First-principles data

Task: estimate the DFT (PBEsol) result for TiCo₄Ge₃ (I4/mmm, tetragonal) (-1.2% biaxial strain in the (001) plane).
Answer: total magnetic moment per atom 0.31 Bohr magnetons per atom